Computed values

| crystal | symmetry | system | theory | remark | result |
|---|---|---|---|---|---|
| tetragonal Sr2MnFeO6 (strontium manganese iron oxide) | P4/mmm | +2.25% shear strain between [110] and [001] | SevenNet-l3i5 (machine-learned potential) | - | strain energy 1.446 meV per atom; tangential stress 1.729 GPa |
| CdHgZnTe3 | P3m1 | -3.6% biaxial strain in the (0001) plane, other dimensions held | Stillinger-Weber (force field) | - | strain energy 29.66 meV per atom; average in-plane stress (tensile positive) -4.266 GPa |
| cubic Ba2SnTiO6 (barium tin titanium oxide) | Fm-3m | +2% uniaxial strain along [001], other dimensions held | MACE-MPA-0 (machine-learned potential) | - | strain energy 4.043 meV per atom; axial stress under uniaxial loading (tensile positive) 4.527 GPa |
| trigonal HfSSe | P3m1 | +1.5% uniaxial strain along [1-100] | LDA | - | strain energy 1.691 meV per atom; axial stress under uniaxial loading (tensile positive) 1.940 GPa |
| orthorhombic SnSi2Ge3 | Imm2 | -3% uniaxial strain along [010] | MACE-MPA-0 (machine-learned potential) | - | strain energy 6.086 meV per atom; axial stress under uniaxial loading (tensile positive) -2.721 GPa |
| In2Ga3N2As3 | Imm2 | +1% uniaxial strain along [100] | r2SCAN+D3(BJ) | - | strain energy 0.715 meV per atom; axial stress under uniaxial loading (tensile positive) 1.192 GPa |
| cubic CsPbBr3 | Pm-3m | +1.5% biaxial strain in the (001) plane, other dimensions held | AM05 | doubtful | strain energy 3.109 meV per atom |
| wurtzite ZnSe | P63mc | +1.5% biaxial strain in the (0001) plane | PET-MAD-S 1.6 (machine-learned potential) | - | strain energy 3.848 meV per atom; average in-plane stress (tensile positive) 1.776 GPa |
| orthorhombic Hf2ZrC3 (hafnium zirconium carbide) | Cmcm | -2.4% biaxial strain in the (001) plane, other dimensions held | PET-OMat-S (machine-learned potential) | - | strain energy 28.45 meV per atom; average in-plane stress (tensile positive) -15.93 GPa |
| rock-salt InN | Fm-3m | +2.4% biaxial strain in the (001) plane | PW91 | - | strain energy 10.81 meV per atom; average in-plane stress (tensile positive) 5.266 GPa |
| trigonal InGa3S4 (indium gallium sulfide) | P3m1 | +3% uniaxial strain along [1-100], other dimensions held | MACE-MPA-0+D3(BJ) (machine-learned potential) | - | strain energy 5.882 meV per atom; axial stress under uniaxial loading (tensile positive) 2.567 GPa |
| rhombohedral Ru4GeSi3 | R3 | -1.5% uniaxial strain along [0001] | MACE-MPA-0 (machine-learned potential) | - | strain energy 3.176 meV per atom; axial stress under uniaxial loading (tensile positive) -5.119 GPa |
| tetragonal LuScO2Br2 | P4mm | -3.6% biaxial strain in the (001) plane, other dimensions held | SevenNet-l3i5+D3(BJ) (machine-learned potential) | - | strain energy 32.66 meV per atom; average in-plane stress (tensile positive) -8.353 GPa |
| PbI2 (lead iodide) | - | 2D sheet, +1% biaxial strain in its plane | PBE+D3(BJ) | - | strain energy 0.777 meV per atom; average in-plane stress σ2D (+ tensile, − compressive) 0.205 N/m |
| rhombohedral Mg4TeSe3 | R3m | -1% biaxial strain in the (0001) plane | SevenNet-0 (machine-learned potential) | - | strain energy 1.475 meV per atom; average in-plane stress (tensile positive) -0.844 GPa |
| trigonal Al2PAs | P3m1 | +1% biaxial strain in the (0001) plane | PBE | - | strain energy 2.244 meV per atom; average in-plane stress (tensile positive) 1.645 GPa |
| rhombohedral ZnSnO3 (zinc tin oxide) | R3c | +1% biaxial strain in the (0001) plane | PET-OMAD-S (machine-learned potential) | - | strain energy 2.222 meV per atom; average in-plane stress (tensile positive) 3.150 GPa |
| rhombohedral YLu2ScO6 (yttrium lutetium scandium oxide) | R3 | +1% biaxial strain in the (11-20) plane | PBEsol | - | strain energy 1.830 meV per atom; average in-plane stress (tensile positive) 2.337 GPa |
| monoclinic Ag2PbO2 (silver lead oxide) | C2/c | -4.5% biaxial strain in the (001) plane | r2SCAN | - | strain energy 11.59 meV per atom; average in-plane stress (tensile positive) -2.303 GPa |
| Si2GeSn | P-4m2 | -1% uniaxial strain along [001] | PBEsol | - | strain energy 0.676 meV per atom; axial stress under uniaxial loading (tensile positive) -0.851 GPa |
| TiSi3O8 | R3m | +2.25% shear strain between [0001] and [1-100] | MACE-MPA-0 (machine-learned potential) | - | strain energy -3.604 meV per atom; tangential stress 0.800 GPa |
| orthorhombic Pb3Zr2TiO9 (lead zirconium titanium oxide) | Amm2 | -0.5% biaxial strain in the (001) plane | SevenNet-l3i5+D3(BJ) (machine-learned potential) | - | strain energy 0.554 meV per atom; average in-plane stress (tensile positive) -1.262 GPa |
| rhombohedral Zn5S3Te2 | R3m | -3% uniaxial strain along [11-20] | PET-MAD-S 1.6 (machine-learned potential) | - | strain energy 5.607 meV per atom; axial stress under uniaxial loading (tensile positive) -2.540 GPa |
| alpha-Ga2O3 | R-3c | +1% uniaxial strain along [0001] | GFN1-xTB (tight binding) | - | strain energy 0.582 meV per atom; axial stress under uniaxial loading (tensile positive) 1.789 GPa |
| monoclinic PtPdNi2Ge4 (platinum palladium nickel germanide) | Pm | +1% biaxial strain in the (001) plane | SevenNet-l3i5 (machine-learned potential) | - | strain energy 1.158 meV per atom; average in-plane stress (tensile positive) 1.212 GPa |
| orthorhombic GaSBr | Pmmn | -2.4% uniaxial strain along [010] | LDA | - | strain energy 2.843 meV per atom; axial stress under uniaxial loading (tensile positive) -1.732 GPa |
| monoclinic ScAlO3 (scandium aluminum oxide) | C2/m | -0.75% uniaxial strain along [100] | PBEsol | - | strain energy 0.425 meV per atom; axial stress under uniaxial loading (tensile positive) -1.379 GPa |
| hexagonal TiO2 (titanium oxide) | P6222 | +1% biaxial strain in the (10-10) plane | Buckingham (force field) | - | strain energy 0.780 meV per atom; average in-plane stress (tensile positive) 0.596 GPa |
| Na3As-type Li3P | - | +3% biaxial strain in the (0001) plane, other dimensions held | PBEsol | - | strain energy 9.251 meV per atom; average in-plane stress (tensile positive) 3.187 GPa |
| cubic Mg3ZnO4 (magnesium zinc oxide) | Pm-3m | -0.8% biaxial strain in the (001) plane | LDA | - | strain energy 1.256 meV per atom; average in-plane stress (tensile positive) -2.760 GPa |
| trigonal Al4Se3S | P3m1 | -3% biaxial strain in the (0001) plane | MACE-MPA-0+D3(BJ) (machine-learned potential) | - | strain energy 18.58 meV per atom; average in-plane stress (tensile positive) -4.387 GPa |
| AlSb (aluminum antimonide) | - | +1.6% biaxial strain in the (001) plane, other dimensions held | PBEsol | - | strain energy 5.452 meV per atom; average in-plane stress (tensile positive) 1.810 GPa |